Calculated properties

* hydroxylated α-cristobalite SiO₂(101) (single silanols, 4.9 OH/nm²), C atom (in CH3Cl3Mo; bonded to 3 H and Mo) of the adsorbed product of the step O-MoCl4* + AlMe3 → O-MoMeCl3* + AlMe2Cl (earlier: MoCl5 binds at O-H and loses Cl as HCl), coverage 0.61 per nm²: r2SCAN ΔSCF on r2SCAN+rVV10 geometries (remark: not checked against measurements; the product may have lower forms) C 1s binding energy shift relative to C bonded to 3 H and Al in gas-phase trimethylaluminum 0.62 eV, C 1s core-electron binding-energy shift excluding final-state relaxation, relative to C coordinated by 3 H and Al in gas-phase AlMe₃ 1.94 eV, final-state (screening) part of the C 1s shift (relative to C bonded to 3 H and Al in gaseous AlMe3) -1.32 eV
* Mo(110)-(2×1) with 0.5 ML of O in threefold hollow sites, C atom (bonded to 3 H and C; C-C 1.53 Å) of intact adsorbed GaEt3, coverage 0.89 per nm²: RPBE ΔSCF on r2SCAN+rVV10 geometries (remark: not checked against measurements; at best metastable, as a reacted form is lower) C 1s core-level shift vs. C bonded to 3 H and C in gaseous TEGa (adsorbate-free surface work function added) -1.32 eV
* Ru(0001) (clean surface), C atom (in C3H9Si; bonded to 3 H and Si) of reacted SiHMe3 (split into C3H9Si (on Ru) and H (on Ru)), coverage 0.99 per nm²: r2SCAN ΔSCF on r2SCAN+rVV10 geometries (remark: not checked against measurements; other products may be lower) core-level C 1s binding-energy shift (relative to C bonded to 3 H and Si in gaseous SiHMe3, after adding the adsorbate-free surface's work function) -1.30 eV, initial-state part of the C 1s shift (relative to C bonded to 3 H and Si in gaseous SiHMe3, after adding the adsorbate-free surface's work function) 0.89 eV, final-state (screening) part of the C 1s shift (relative to C bonded to 3 H and Si in gaseous SiHMe3, after adding the adsorbate-free surface's work function) -2.19 eV